Simulation summary

Task: estimate the PET-OMat-S (machine-learned potential) result for MoAu4 [No. 12] (+2% biaxial strain in the (010) plane, other dimensions held).
Answer: E(ε) − E(0) 12.15 meV/atom and avg. in-plane stress (+ = tension) 5.268 GPa